DFT results

CrTeBr [Pmmn, no. 59] by r²SCAN+rVV10 => phonon MFP at 50% of cumulative κ<sub>L</sub> at 300 K from the Boltzmann transport equation with r2SCAN 32.2 nm, τ<sub>4ph</sub>⁻¹/τ<sub>tot</sub>⁻¹ for heat-carrying modes (r2SCAN-BTE, T = 300 K) 10.4 %
CaY<sub>2</sub>Pd<sub>3</sub>Al<sub>3</sub> [Amm2, no. 38] by isotropic Eliashberg theory in r²SCAN => T<sub>c</sub> obtained from the isotropic Eliashberg equations with the r²SCAN functional 0.6 K
ordered GaSb<sub>0.5</sub>P<sub>0.5</sub> [I-42d, no. 122], (1 1 0) facet by r2SCAN => ionization potential 5.10 eV
Sc3MgAu4 [Im-3m] by r²SCAN+rVV10 => average volume per atom 18.7 Å³/atom
CsKAg<sub>2</sub>Te<sub>2</sub> [P-3m1, no. 164] by r²SCAN+rVV10 => G 17 GPa, E-modulus 41 GPa
TbFe6Ge6 [Cmcm] by r2SCAN (remark: 4f moments left out) => maximum local magnetic moment 2.56 μ_B, magnetization 0.00 T, magnitude of the spin polarisation of the Fermi-level density of states 0.00 %, ferromagnetic stabilization energy relative to the lowest competing magnetic order -13 meV per magnetic atom
Li<sub>4</sub>Ni<sub>3</sub>Sn<sub>3</sub>Sb<sub>2</sub>O<sub>16</sub> [Cm, no. 8] by r²SCAN+U => net magnetic moment μ 0.00 μB per atom
antiperovskite Sc3InN [Pm-3m], (110) surface by r2SCAN => E<sub>vac</sub> − E<sub>F</sub> 2.79 eV